First-principles data

Ni2Zn3Ge (Fd-3m), r2SCAN structure
functional: PBEsol
product ρλ of resistivity and mean free path (constant mean free path): 13.0 ×10⁻¹⁶ Ω m²

ordered Hf0.5Zr0.5O2 (P21), B-for-Zr substitution (BZr), alloy with ordered site occupancies
functional: DD-RSH-CAM
remark: this method missed its lab check on levels
emission width at 300 K (electron capture at charge 0): 0.76 eV

Si–Si bond cleavage by HF in water at the (100)-like SiH(OH)-Si edge site of the H-terminated Si10 cage cluster, plus 3 explicit H2O, etchant conc. 1 M, proceeding associatively
functional: LC-ωPBE-D3(BJ)/SMD//B3LYP-D4
remark: this method missed its lab check; in ωB97M-V/SMD it lies below a neighboring minimum, so is no barrier from that side
Gibbs energy of the first transition state relative to the separated reactants (Si-F forms and 2 H transfers, 25 °C): 57.7 kJ/mol

AlHBr2 adsorbed on Al3Sc(111) exposing both Al and Sc atoms
functional: detailed balance with unit sticking on optB88-vdW//rev-vdW-DF2
remark: the same calculation in rev-vdW-DF2 missed its lab check on binding energies; some starts fell apart, so it may be short-lived
log10 of the desorption rate constant in s⁻¹ (200 °C): -3.4
log10 of the desorption rate constant in s⁻¹ (300 °C): 0.0
log10 of the desorption rate constant in s⁻¹ (400 °C): 2.4

polar orthorhombic zirconium(IV) oxide, Pt-for-Zr substitution (PtZr)
functional: G0W0@r²SCAN + r²SCAN relaxation energies
remark: spin-orbit coupling matters here, and is left out; less sure for a partly filled d or f shell; a charge may not be stable; the host's gap may be too narrow; not converged with the cell's size; not checked against measurements
transition level above valence band (0/-1): 2.82 eV

a-SiC:H with 42 at.% H (modeled as Si40C44H60), one N2 molecule, TS geometry at one supercell's bottleneck, centred 1.39 Å from the nearest atom of the empty host, with a closest N–H contact of 2.11 Å
functional: r²SCAN+rVV10
remark: the glass is a bond-switching model
harmonic wavenumber of the guest with the glass held still (highest mode): 2480 cm-1
harmonic wavenumber of the guest with the glass held still (2nd highest mode): 260 cm-1
harmonic wavenumber of the guest with the glass held still (3rd highest mode): 230 cm-1
harmonic wavenumber of the guest with the glass held still (4th highest mode): 160 cm-1
harmonic wavenumber of the guest with the glass held still (5th highest mode): 150 cm-1

InGaZnO4 in a low-density amorphous state at 5.53 g/cm³, O atom (bonded to 2 In and 2 Zn; 3.62 Å from the defect) at interstitial H (charge -1; as a hydroxyl; nearest metals Zn at 2.4 Å, Zn at 2.6 Å, In at 2.8 Å, Zn at 3.2 Å and In at 3.3 Å)
functional: HSE06 on r²SCAN geometries
remark: such values missed their lab check; a learned potential made the glass; metals trap two of the electrons, and in HSE06 such forms are almost never as stable as charge +1
quadrupole coupling C_Q of ¹⁷O: 0.95 MHz

Ti–N bond-breaking step in wet etching of surface-oxidized titanium nitride by aqueous H2O2 (Ti(OH)3-NH2 cluster, no O–O scission), 3 additional explicit waters, etchant concentration 1 mol/L, via initial coordination of the entering group to the metal
functional: B3LYP-D4/C-PCM
remark: this method missed its lab check; the metal has fewer neighbors than in many solids, so may react far more easily than its film; the metal may hold too few waters; ωB97M-V's barriers on metals are below measured ones
Gibbs energy rise at 25 °C (between the two points that set ωB97M-V's barrier): 40.4 kJ/mol

TiSi2 (Cmcm), stoichiometric crystal
functional: PBEsol + transition-state theory with r²SCAN vibrations
remark: the same calculation in r2SCAN missed its lab check on diffusion in compounds; leaves out a mechanism that could be faster; a lower path may exist
Arrhenius activation energy at 300 °C of the net-transport (not tracer) diffusivity of Si (along c): 1.33 eV
log10 of the net-transport (not tracer) diffusivity of Si in cm²/s at 100 °C (along c): -20.4
log10 of the net-transport (not tracer) diffusivity of Si in cm²/s at 300 °C (along c): -14.2
log10 of the net-transport (not tracer) diffusivity of Si in cm²/s at 400 °C (along c): -12.4

initially clean Mo(100) after adsorption of 2.5 S atoms per nm², cell area 0.79 nm²
functional: r²SCAN+rVV10
remark: r2SCAN+rVV10's magnetism here may be an artefact
mean Bader charge (added S bonded to 5 Mo): -1.09 e
mean S-Mo bond length (added S bonded to 5 Mo): 2.515 Å

freestanding (-111)-oriented monoclinic HfO2 (P21/c) thin film with a thickness of 5 cation layers, with 5 adsorbed H2O per face in a 44 Å² surface unit cell
functional: LDA on r²SCAN+rVV10 geometries
remark: not checked against measurements
energy relative to the bulk monoclinic (P21/c) phase and free H2O at 0 K: -353.1 meV per cation

N on O's site in amorphous In-Zn oxide (In:Zn = 1:5), at an O site originally bonded to Zn at 1.94 Å, Zn at 1.96 Å, Zn at 1.96 Å, Zn at 2.03 Å, Fermi level at the conduction band minimum, against ½N2 and ½O2
functional: r2SCAN
remark: a learned potential made the glass; not checked against measurements, and a related check on crystals missed; one site in one model
formation energy (charge +1): 5.46 eV
formation energy (charge -1): 4.28 eV

methylated amorphous SiO2 (a model of SiOCH), with 2.8 Si-CH3 and 1.4 OH per nm², reaction OH* + BuCCH → C6H9* + H2O (BuCCH = 1-hexyne), 1.45 nm² cell, gas at 10 Pa
functional: transition-state theory on optB88-vdW//r²SCAN+rVV10
remark: r2SCAN+rVV10 missed its lab check on sticking probabilities; one patch of a glass that a learned potential made; the slab may have a lower form; with estimated vibrations
log10 of the net rate per site in s⁻¹, ignoring competing reactions (150 °C): -16.6
log10 of the net rate per site in s⁻¹, ignoring competing reactions (250 °C): -13.6
log10 of the net rate per site in s⁻¹, ignoring competing reactions (350 °C): -11.6
log10 of the net rate per site in s⁻¹, ignoring competing reactions (450 °C): -10.1

individual Ni atom on the (0001) surface of Ru, prior to any reaction with the substrate
functional: RPBE
remark: the same calculation in r2SCAN+rVV10 missed its lab check
binding energy against the free atom (positive if bound): 3.60 eV

amorphous In-Ga-Zn oxide (In:Ga:Zn = 1:3:6), O atom (bonded to 3 Zn; 3.04 Å from the defect) at interstitial H (charge -1; as a hydroxyl; nearest metals Ga at 2.3 Å, Zn at 2.4 Å, Zn at 2.7 Å, Zn at 2.8 Å and In at 3.0 Å)
functional: LAK on r²SCAN geometries
remark: such values missed their lab check; a learned potential made the glass; metals trap two of the electrons, and in HSE06 such forms are almost never as stable as charge +1
quadrupole coupling C_Q of ¹⁷O: 4.52 MHz

an O vacancy with added N near the interface of amorphous HfO2 on amorphous In3GaZn2O8, 0.0 Å into the amorphous HfO2 from interface 2
functional: TASK
remark: one site in one model; a metastable level in HSE06; the glass itself may hold the carrier; includes a wider rearrangement of the stack; the same calculation in HSE06 missed its lab check
transition level above valence band of amorphous In3GaZn2O8 (+2/+1): 1.37 eV
transition level above valence band of amorphous In3GaZn2O8 (+1/0): 0.79 eV